Task: estimate the r2SCAN meta-GGA result for ordered Ba0.25Ca0.75O [No. 221] (in the SrCa3O4 lattice).
Answer: G_H 69.82 GPa, E_VRH 179.9 GPa, elastic constant C12 73.99 GPa, elastic constant C44 54.23 GPa and transverse elastic wave velocity in the polycrystal 3.939 km s⁻¹

Q: What does DFT (PBEsol) give for RbLiCdSe2 [No. 119]?
A: The G_H is 13.05 GPa, the E_VRH is 33.22 GPa, the elastic constant C11 is 57.41 GPa, the elastic constant C12 is 9.00 GPa and the elastic constant C13 is 12.74 GPa.

Task: estimate the MACE-MPA-0 (machine-learned potential) result for ordered Ta0.5Nb1.5CN [No. 156].
Answer: G_H 111.3 GPa, E_VRH 300.6 GPa, elastic constant C11 519.1 GPa, elastic constant C12 253.0 GPa, elastic constant C13 211.2 GPa and elastic constant C33 635.3 GPa

Task: estimate the MACE-MPA-0 (machine-learned potential) result for ordered Mg0.5Zn0.5Al2Se4 [No. 160].
Answer: G_H 22.10 GPa, E_VRH 59.58 GPa, elastic constant C11 110.7 GPa, elastic constant C12 48.42 GPa, elastic constant C13 39.44 GPa and elastic constant C33 112.5 GPa

Task: estimate the PET-OMat-S (machine-learned potential) result for Ag2CdBr2I2 [No. 1].
Answer: G_H 4.71 GPa, E_VRH 12.31 GPa, Poisson's ratio (Voigt–Reuss–Hill average) 0.307, polycrystalline P-wave velocity 1.889 km s⁻¹, transverse elastic wave velocity in the polycrystal 0.996 km s⁻¹ and elastic Debye temperature θ_D 99.42 K

Q: What does PET-OMAD-S (machine-learned potential) give for Ga4Al2As3Bi3 [No. 156] (in the Ga4Al2As3Sb3 lattice)?
A: The G_H is 21.75 GPa, the E_VRH is 58.27 GPa, the elastic constant C11 is 90.75 GPa, the elastic constant C12 is 43.19 GPa, the elastic constant C13 is 43.23 GPa and the elastic constant C33 is 105.4 GPa.

Q: What does MACE-MPA-0 (machine-learned potential) give for WTa5Al2 [No. 115]?
A: The G_H is 97.60 GPa, the E_VRH is 251.3 GPa, the elastic constant C11 is 333.6 GPa, the elastic constant C12 is 117.2 GPa, the elastic constant C13 is 119.2 GPa and the elastic constant C33 is 398.4 GPa.

Q: What does PET-OMAD-S (machine-learned potential) give for PtPdAgGa [No. 99]?
A: The G_H is 54.85 GPa, the E_VRH is 147.8 GPa, the elastic constant C11 is 242.4 GPa, the elastic constant C12 is 108.4 GPa, the elastic constant C13 is 136.3 GPa and the elastic constant C33 is 204.2 GPa.

Task: estimate the PET-MAD-S 1.6 (machine-learned potential) result for ordered Ca2NBr0.5I0.5 [No. 166].
Answer: G_H 39.10 GPa, E_VRH 94.94 GPa, elastic constant C11 120.7 GPa, elastic constant C12 35.32 GPa, elastic constant C13 21.38 GPa and elastic constant C33 104.0 GPa

Q: What does PET-OMat-S (machine-learned potential) give for ordered Cd0.25Zn0.75S [No. 121]?
A: The G_H is 29.31 GPa, the E_VRH is 76.38 GPa, the elastic constant C11 is 89.13 GPa, the elastic constant C12 is 52.97 GPa, the elastic constant C13 is 52.27 GPa and the elastic constant C33 is 88.36 GPa.

Q: What does PET-MAD-S 1.6 (machine-learned potential) give for Ta4Si3P [R-3m]?
A: The G_H is 63.55 GPa, the E_VRH is 168.3 GPa, the elastic constant C11 is 240.7 GPa, the elastic constant C12 is 109.0 GPa, the elastic constant C13 is 134.7 GPa and the elastic constant C33 is 199.1 GPa.

Task: estimate the PET-OMat-S (machine-learned potential) result for ordered Ga0.4Al0.6As0.2Sb0.8 [No. 8].
Answer: G_H 29.82 GPa, E_VRH 74.32 GPa, Poisson's ratio (Voigt–Reuss–Hill average) 0.246, empirical-model Hv 4.502 GPa, polycrystalline P-wave velocity 4.432 km s⁻¹ and transverse elastic wave velocity in the polycrystal 2.571 km s⁻¹

Q: What does MACE-MPA-0 (machine-learned potential) give for YIn2AlN4 [No. 139]?
A: The G_H is 93.98 GPa, the E_VRH is 239.0 GPa, the elastic constant C11 is 253.1 GPa, the elastic constant C12 is 110.7 GPa, the elastic constant C13 is 133.1 GPa and the elastic constant C33 is 331.4 GPa.

In experiments on HgS (P3221), the C11 is 35.36 GPa (cinnabar, single crystal), the C12 is 7.02 GPa (α (cinnabar), single crystal, constant electric field) and the C13 is 8.66 GPa (α (cinnabar), single crystal, constant electric field).
Task: estimate the rev-vdW-DF2 result for cinnabar (HgS).
Answer: G_H 13.80 GPa, E_VRH 34.47 GPa, elastic constant C11 38.19 GPa, elastic constant C12 8.95 GPa and elastic constant C13 16.68 GPa

Task: estimate the SevenNet-0 (machine-learned potential) result for Sc4PSe3 [No. 139] (in the Sc4AsSe3 lattice).
Answer: G_H 32.11 GPa, E_VRH 83.48 GPa, elastic constant C11 140.1 GPa, elastic constant C12 35.12 GPa, elastic constant C13 33.62 GPa and elastic constant C33 140.6 GPa

Task: estimate the PET-OMat-S (machine-learned potential) result for Ti2Cr2N3 [No. 139].
Answer: G_H 123.9 GPa, E_VRH 291.1 GPa, elastic constant C11 457.7 GPa, elastic constant C12 70.80 GPa, elastic constant C13 37.03 GPa and elastic constant C33 224.2 GPa

Q: What does SevenNet-l3i5 (machine-learned potential) give for Co3Zn4 [No. 166] (remark: doubtful: the cells may differ in a second way, such as a distortion that only some of them made, so their differences needn't come from the stated change)?
A: The G_H is 32.72 GPa, the E_VRH is 89.97 GPa, the elastic constant C11 is 208.4 GPa, the elastic constant C12 is 121.5 GPa, the elastic constant C13 is 55.00 GPa and the elastic constant C33 is 208.2 GPa.

Q: What does PET-OMat-S (machine-learned potential) give for SrCoS2 [No. 129]?
A: The G_H is 26.60 GPa, the E_VRH is 69.99 GPa, the elastic constant C11 is 107.5 GPa, the elastic constant C12 is 71.38 GPa, the elastic constant C13 is 26.61 GPa and the elastic constant C33 is 111.1 GPa.

Task: estimate the SevenNet-l3i5 (machine-learned potential) result for Sr2YBiO2Te3 [No. 8].
Answer: G_H 15.69 GPa, E_VRH 40.52 GPa, Poisson's ratio (Voigt–Reuss–Hill average) 0.291, polycrystalline P-wave velocity 3.046 km s⁻¹, transverse elastic wave velocity in the polycrystal 1.653 km s⁻¹ and elastic Debye temperature θ_D 179.7 K

Q: What does MACE-MPA-0 (machine-learned potential) give for Zr2NiAu [No. 26]?
A: The G_H is 26.03 GPa, the E_VRH is 72.72 GPa, the Poisson's ratio (Voigt–Reuss–Hill average) is 0.397, the polycrystalline P-wave velocity is 3.972 km s⁻¹, the transverse elastic wave velocity in the polycrystal is 1.641 km s⁻¹ and the elastic Debye temperature θ_D is 207.8 K.

Task: estimate the MACE-MPA-0 (machine-learned potential) result for Ti4InP3 [No. 194].
Answer: G_H 62.89 GPa, E_VRH 158.4 GPa, elastic constant C11 177.3 GPa, elastic constant C12 71.91 GPa, elastic constant C13 81.94 GPa and elastic constant C33 161.8 GPa

Task: estimate the PET-OMat-S (machine-learned potential) result for IrMn3Ag2 [Pm] (remark: doubtful).
Answer: G_H 36.28 GPa, E_VRH 97.80 GPa, Poisson's ratio (Voigt–Reuss–Hill average) 0.348, polycrystalline P-wave velocity 3.936 km s⁻¹, transverse elastic wave velocity in the polycrystal 1.900 km s⁻¹ and elastic Debye temperature θ_D 253.5 K

Q: What does r2SCAN+D3(BJ) give for BaPbBr [No. 166]?
A: The G_H is 12.64 GPa, the E_VRH is 33.27 GPa, the elastic constant C11 is 48.70 GPa, the elastic constant C12 is 28.72 GPa, the elastic constant C13 is 22.35 GPa and the elastic constant C33 is 34.22 GPa.

Q: What does SevenNet-l3i5 (machine-learned potential) give for Ti4Ru5Al [No. 123]?
A: The G_H is 74.58 GPa, the E_VRH is 203.6 GPa, the elastic constant C11 is 366.9 GPa, the elastic constant C12 is 192.3 GPa, the elastic constant C13 is 189.3 GPa and the elastic constant C33 is 391.6 GPa.

Q: What does DFT (PBEsol) give for KAuSe2O8 [No. 2]?
A: The G_H is 5.27 GPa, the E_VRH is 13.56 GPa, the Poisson's ratio (Voigt–Reuss–Hill average) is 0.288, the polycrystalline P-wave velocity is 2.114 km s⁻¹ and the transverse elastic wave velocity in the polycrystal is 1.154 km s⁻¹.

Q: What does rev-vdW-DF2 give for SiSb4Te7 [No. 164]?
A: The G_H is 24.04 GPa, the E_VRH is 58.99 GPa, the elastic constant C11 is 78.02 GPa, the elastic constant C12 is 18.30 GPa, the elastic constant C13 is 23.74 GPa and the elastic constant C33 is 45.07 GPa.

Q: What does DFT (PBEsol) give for PtGe3SSe3 [No. 8]?
A: The G_H is 17.67 GPa, the E_VRH is 44.57 GPa, the Poisson's ratio (Voigt–Reuss–Hill average) is 0.261, the polycrystalline P-wave velocity is 2.921 km s⁻¹, the transverse elastic wave velocity in the polycrystal is 1.660 km s⁻¹ and the elastic Debye temperature θ_D is 195.8 K.

Q: What does PET-OMAD-S (machine-learned potential) give for Ag2HgSnSTe3 [No. 9]?
A: The G_H is 12.50 GPa, the E_VRH is 34.23 GPa, the Poisson's ratio (Voigt–Reuss–Hill average) is 0.369, the polycrystalline P-wave velocity is 3.050 km s⁻¹, the transverse elastic wave velocity in the polycrystal is 1.389 km s⁻¹ and the elastic Debye temperature θ_D is 149.3 K.

Q: What does SevenNet-0 (machine-learned potential) give for Cs4MgAs2 [No. 166]?
A: The G_H is 3.69 GPa, the E_VRH is 9.64 GPa, the elastic constant C11 is 13.35 GPa, the elastic constant C12 is 5.82 GPa, the elastic constant C13 is 5.17 GPa and the elastic constant C33 is 16.25 GPa.

Task: estimate the MACE-MPA-0 (machine-learned potential) result for Cr3B2 [No. 127].
Answer: G_H 201.2 GPa, E_VRH 495.5 GPa, elastic constant C11 582.2 GPa, elastic constant C12 166.6 GPa, elastic constant C13 198.0 GPa and elastic constant C33 481.4 GPa

Task: estimate the MACE-MPA-0 (machine-learned potential) result for SrLa4Mg [No. 123].
Answer: G_H 18.18 GPa, E_VRH 44.57 GPa, elastic constant C11 53.31 GPa, elastic constant C12 5.84 GPa, elastic constant C13 20.93 GPa and elastic constant C33 42.06 GPa

Task: estimate the PET-OMat-S (machine-learned potential) result for Cs2RbIrF6 [No. 87].
Answer: G_H 6.73 GPa, E_VRH 18.93 GPa, elastic constant C11 46.03 GPa, elastic constant C12 35.19 GPa, elastic constant C13 18.37 GPa and elastic constant C33 64.83 GPa